Simulation summary

MEAM (force field) predicts that CoCu5 in P4/mmm, no. 123 (ε_[001] = +0.75%, uniaxial) (remark: without LO-TO splitting) has a maximum zone-center phonon frequency (no LO-TO splitting) of 220 cm-1.